optB86b-vdW run on antiparallel bilayer of ZrS2 on H-MoTe2 midway between AbA BaC and AbA CbA stacking, atomic planes listed from the bottom, A/B/C for anions, layers strained to share one in-plane unit cell (remark: not checked against measurements; rough, as the gap is nearly or fully closed) finished: electrostatic potential offset between vacuum plateaus (top minus bottom) = -465.6 mV
scalar-relativistic r2SCAN run on nickel–indium neutral-atom pair in isolation, Φ = V/V_C, with V_C the bare-nucleus Coulomb repulsion, lowest electronic state found (remark: not checked against measurements) finished: Coulomb screening function at an internuclear distance of 2.2 Å = -0.000196
r2SCAN run on Σ73 (661)[1-10] symmetric tilt grain boundary in fcc Al (remark: this method missed its lab check) finished: grain boundary energy = 0.481 J/m2, V_exc per unit area = 0.34 Å
r2SCAN-D4/SMD//B3LYP-D4 run on the aqueous cleavage of the Si-Si bond of Si(OH)-Si at a corner of a ten-atom cage cut from silicon and capped with H, as on a (111) face (a cluster model of silicon) by OH⁻, 3 further explicit waters, etchant at 1 mol/L, direct path with no adduct (remark: this method missed its lab check) finished: free energy of the pre-reaction complex with respect to the isolated reactants at 25 °C = -24.2 kJ/mol, Gibbs energy of activation Δ‡G at 25 °C for step 1 (silicon–oxygen bond formation, silicon–silicon bond cleavage and hydrogen transfer) referenced to the separated reactants = 58.6 kJ/mol, G_rel of the intermediate after bond scission and attachment of a new group to the center (25 °C, reference: separated reactants) = 4.7 kJ/mol, ΔG‡(TS2, H transfer) measured from the separated reactants at 25 °C = 2.8 kJ/mol, relative free energy of the product complex (PC) at 25 °C, with the sum of the isolated reactants set to zero = -75.6 kJ/mol
LAK on r2SCAN geometries run on a-InGaZnO (In:Ga:Zn = 1:2:1), O atom (bonded to 2 In and 1 Ga; 2.73 Å from the defect) at interstitial H (charge -1; as H on metal; nearest metals In at 1.8 Å, In at 2.6 Å, In at 3.2 Å, In at 3.4 Å and Ga at 3.4 Å) (remark: such values missed their lab check; a learned potential made the glass; usually not the lowest form at this charge) finished: ¹⁷O quadrupolar coupling constant C_Q = 4.35 MHz
PBEsol run on Zr substituting for Al at the Σ9 (221)[1-10] symmetric tilt grain boundary in CsCl-type NiAl, GB coverage of one Zr atom per 0.25 nm², uniaxial strain along the GB normal at 0 K with no lateral strain, 56-site bicrystal supercell, shortest dimension 4.0 Å, 14 Å between GBs, zero strain at the solute-free bicrystal length, positive in tension (remark: a lower structure of the boundary may exist) finished: normal stress at 0% strain = -3.7 GPa, normal stress at 3% strain = 3.9 GPa, normal stress at 6% strain = 9.9 GPa, normal stress at 9% strain = 14.3 GPa, normal stress at 12% strain = 17.2 GPa, normal stress at 15% strain = 18.9 GPa
r2SCAN run on H_i in amorphous InGaZnO4 generated with a cooling rate of 3 K/ps, q = 0, H–Zn = 1.68 Å, H–Ga = 2.11 Å, nearest O at 2.34 Å from H (remark: a learned potential made the glass) finished: Bader charge of the hydrogen atom = -0.19 e
HISS run on 4H-silicon carbide [#186], point defect Mo_i, spin-polarized, total moment 1 μB at charge state +1 and 0 μB at charge state 0 (remark: such values missed their lab check) finished: emission FWHM at 0 K for electron capture in charge state +1 = 0.35 eV, emission FWHM at 0 K for hole capture in charge state 0 = 0.39 eV
r2SCAN on r2SCAN+rVV10 geometries run on slab model of the orthorhombic Pbcn ZrO2 (101) surface (free-standing, 5 cation layers), indices based on a 5.0 × 5.6 × 5.2 Å unit cell, bare surfaces (remark: not checked against measurements) finished: energy of the parent bulk crystal relative to the bulk monoclinic (P21/c) phase = 125.9 meV per cation
PBE0-D3(BJ)//ωB97X-D3(BJ) run on gas-phase ion-pair formation e⁻ + MoCp(allyl)(CO) → Mo(allyl)(CO)⁺ + Cp⁻ + e⁻ (remark: not checked against measurements; a ground state's spin is unsure) finished: thermochemical threshold at 0 K = 9.20 eV
transition-state theory on optB88-vdW//r2SCAN+rVV10 run on clean (110) facet of Mo, reaction MoO2Br2 → MoO2Br* + Br* at a full inhibitor layer of (dimethylamino)trimethylsilane (bound by SiMe3(NMe2) → SiC5H14N* + ½ H2; 2.0 per nm²), 1.54 nm² slab cell, gas phase at 10 Pa (remark: not checked against measurements; its electronic state is in doubt; other bonds change too; the inhibitors move aside, over an unknown barrier; the product can fall back, so it assumes a further step that takes 1 s; with estimated vibrations) finished: log10 of the net rate per site in s⁻¹ at 250 °C, for this reaction in the absence of competing ones = -0.2, log10 of the net rate per site in s⁻¹ at 400 °C, for this reaction in the absence of competing ones = -0.1, log10 of the net rate per site in s⁻¹ at 550 °C, for this reaction in the absence of competing ones = -0.1
HSE06-D3(BJ)//r2SCAN+rVV10 run on Si(100)-(2×1), with one H on each dimer atom, reaction Si-H* + SiH4 → Si-SiH3* + H2 (ligand exchange on a hydrogen-ended surface), 1.18 nm² cell (remark: not checked against measurements) finished: reactant E_ad (negative for exothermic adsorption) = -0.30 eV, net energy change from isolated reactants to isolated products = -0.27 eV, reaction energy from isolated reactants to adsorbed products (before desorption) = -0.32 eV, energy required to desorb the gaseous product = 0.04 eV
harmonic transition-state theory on rev-vdW-DF2 run on reaction SiHN(CH3)2* → SiN(CH3)2* + H* on Si-terminated ZrSi2(021) (axes c < a < b) (remark: this method missed its lab check on barriers) finished: decadic logarithm of the forward rate coefficient in s⁻¹ at 200 °C = 11.3, decadic logarithm of the forward rate coefficient in s⁻¹ at 300 °C = 11.7, decadic logarithm of the forward rate coefficient in s⁻¹ at 400 °C = 12.0, log10 k_b (s⁻¹ per site, unit coverages) at 300 °C = 5.4
scalar-relativistic CCSD(T) run on aluminum–hafnium neutral-atom pair in isolation, lowest-lying state found, measured from the free-atom dissociation limit (remark: not checked against measurements; lacks spin-orbit coupling, which matters here) finished: potential energy of interaction with the atoms 0.9 Å apart = 174.4 eV, potential energy of interaction with the atoms 1 Å apart = 114.7 eV, potential energy of interaction with the atoms 1.1 Å apart = 75.33 eV, potential energy of interaction with the atoms 1.2 Å apart = 49.39 eV, potential energy of interaction with the atoms 1.3 Å apart = 32.39 eV, potential energy of interaction with the atoms 1.4 Å apart = 21.43 eV
r2SCAN run on hexagonal MgAuGa [#189], r2SCAN-relaxed structure finished: ballistic conductance per unit area across the (0001) plane = 0.540 ×10¹⁵ S/m², ballistic conductance per unit area across the (10-10) plane = 0.475 ×10¹⁵ S/m², ballistic conductance per unit area across the (11-20) plane = 0.476 ×10¹⁵ S/m², ballistic conductance per unit area across the (10-11) plane = 0.565 ×10¹⁵ S/m²
PBEsol on rescaled r2SCAN geometries run on hexagonal tungsten carbide [#187], freestanding 0.71 nm (0001) film, 5 atomic planes, top and bottom surfaces terminated by tungsten finished: g(E_F), electronic density of states per atom at the Fermi level = 0.304 states/(eV atom)